## RbNa2TlBr6 in R3
r2SCAN+rVV10 results
electron effective mass in the ab plane: 1.0 m_0
effective mass of electrons along the crystallographic c axis: 1.8 m_0

## Sc2TaRu3 in Cmmm
r2SCAN results
minimum Ta–Ru interatomic distance: 2.66 Å
minimum Sc–Ru interatomic distance: 2.76 Å

## KCa7Si3O12F3 in P31c
r2SCAN results
density-of-states mass of conduction electrons: 0.60 m_0
effective density of states in the conduction band at 300 K: 1.2e+19 cm⁻³
spacing of the two lowest CBs: 1.12 eV
hole effective mass mp*: 14 m_0
density-of-states mass md* for holes: 11 m_0
NV (300 K): 9.2e+20 cm⁻³

## Li2PbSiSeS3 in Cm
r2SCAN shifted to the HSE06 gap results
refractive index n (λ → ∞): 2.57
high-frequency dielectric constant ε∞: 6.59
index of refraction at 589 nm: 2.81
long-wavelength birefringence: 0.126
optical birefringence at 589 nm: 0.196
constringence: 7.1

## Ca3Ga4 in Immm
r2SCAN results
real permittivity ε′ at 633 nm: -0.79
ε2 at 633 nm: 21

## MnTl2SiPo4 in I-42m
r2SCAN+rVV10 results
separation of the two highest valence bands in the VBM spin channel: 0.22 eV

## Ba4Zn3Si5 in P-6m2
r2SCAN results
reflectance at a wavelength of 450 nm: 41 %
reflectance at a wavelength of 550 nm: 34 %
reflectance at a wavelength of 633 nm: 37 %
reflectance at a wavelength of 650 nm: 38 %

## V4W5Cr in P4/mmm
r2SCAN results
N(EF): 0.58 per eV per atom

## CsPbMnCl6 in P1
r2SCAN+U+rVV10 results
magnetic moment at the Mn site: 3.72 μ_B

## WMoSe4 in P-6m2
r2SCAN+rVV10 shifted to the HSE06 gap results
refractive index at 589 nm (E ⊥ c): 4.70
n (E ∥ c, λ = 589 nm): 3.34

## MnCr2Se4 in C2/m
r2SCAN results
elastic stiffness C11: 92.6 GPa
elastic stiffness C12: 31.6 GPa
elastic stiffness C13: 39.7 GPa
elastic stiffness C22: 132 GPa
elastic stiffness C23: 44.4 GPa
elastic stiffness C33: 111 GPa

## CeAl2AmO6 in Imm2
r2SCAN+U results
plasma energy ħω_p: 0.50 eV
rms band velocity at the Fermi level: 0.64 ×10⁵ m/s
bulk resistivity × electron mean free path: 152 ×10⁻¹⁶ Ω m²
lowest plasma frequency ωp: 0.37 eV
maximum plasma energy ħω_p: 0.65 eV
ρλ product along the best axis: 96.4 ×10⁻¹⁶ Ω m²

## Mg3Cr3O8 in R-3m
r2SCAN+U results
remark: metallic, and in good metals electrons carry most of the heat
ratio of bulk to shear moduli (K/G): 2.18
longitudinal speed of sound: 8.38 km s⁻¹
sound velocity vT (shear mode): 4.47 km s⁻¹
vm: 4.99 km s⁻¹
Debye temperature: 682 K
minimum lattice thermal conductivity κ_min: 2.0 W m-1 K-1

## Na2CeBiSe4 in P2/m
r2SCAN+rVV10 results
density-of-states mass of conduction electrons: 0.50 m_0
effective density of states in the conduction band at 300 K: 9e+18 cm⁻³
separation between the lowest conduction band and the next one of the same spin: 0.45 eV
absolute energy difference between the majority- and minority-spin conduction band edges: 0.01 eV
density-of-states mass md* for holes: 16 m_0
NV (300 K): 1.6e+21 cm⁻³

## KHgCoCl5 in C2/c
r2SCAN+U+rVV10 results
maximum integrated spin magnetization within an atomic sphere: 2.58 μ_B

## Sc12NbC7 in R-3
r2SCAN results
imaginary part of the interband dielectric function at 3 eV: 7.0
imaginary part of the interband dielectric function at 5 eV: 7.6